monoclinic CuAsO2 in C2, no. 5 / DFT-r2SCAN / m_h at 6° to the (100) plane normal 0.57 m₀ / b-axis hole mass m_h,b 1.9 m₀ / effective hole mass along a direction tilted 6° from the c axis 7.8 m₀
monoclinic Sm2DyErN4 in P2/m, no. 10 / DFT-r2SCAN / E_form -1.88 eV/atom
trigonal BaScAu2Sb2 in P-3m1, no. 164 / r2SCAN+rVV10 / interband ε_2 averaged over 800–2500 nm 15
tetragonal Ti2Mn2CoIrSi2 in P-4m2, no. 115 / DFT-r2SCAN / mean Bader charge on titanium atoms 1.38 e / mean Bader charge on manganese atoms -0.13 e / mean Bader charge on cobalt atoms -0.78 e / mean Bader charge on iridium atoms -1.81 e / mean Bader charge on silicon atoms 0.04 e
tetragonal MnRhPt2 in P4/mmm, no. 123 / DFT-r2SCAN / Fermi-level DOS including spin-orbit effects 0.77 per eV per atom / cohesive energy including spin-orbit coupling 5.13 eV/atom
Rb2Yb2SbP in P4mm / DFT-HSE06 / calculated minimum direct energy gap 1.69 eV / calculated band gap including spin-orbit coupling 1.12 eV / calculated smallest direct gap including spin–orbit coupling (SOC) 1.18 eV
Ta2NbW5 in I4/mmm / DFT-r2SCAN / cell volume per atom 16.5 Å³ per atom
triclinic C10H15Br2N3Zn in P-1, no. 2 / r2SCAN+rVV10 / bulk elastic modulus 11 GPa
rhombohedral potassium hexafluoroplatinate(V) (KPtF6) in R-3, no. 148 / DFT-r2SCAN / ω_p 0.75 eV / RMS Fermi velocity 0.69 ×10⁵ m/s / product of resistivity and mean free path 64.4 ×10⁻¹⁶ Ω m² / smallest intraband plasma frequency 0.60 eV / largest principal plasma frequency 0.81 eV / resistivity–mean free path product along the best axis 55.4 ×10⁻¹⁶ Ω m²
monoclinic ZrNb4 in C2/m, no. 12 / DFT-r2SCAN / elastic constant C44 25.0 GPa / elastic constant C55 32.0 GPa / elastic constant C66 17.8 GPa / elastic constant C15 5.4 GPa / elastic constant C25 -13.8 GPa / elastic constant C35 0.1 GPa
monoclinic La2Ni6AlSi in C2/m, no. 12 / DFT-r2SCAN / imaginary dielectric function ε_2 (interband only) at 3 eV 11 / imaginary dielectric function ε_2 (interband only) at 5 eV 7.0
orthorhombic Na2Os2O7 in Imma, no. 74 / DFT-HSE06 / highest Os on-site moment magnitude within atom-centered spheres 0.77 μB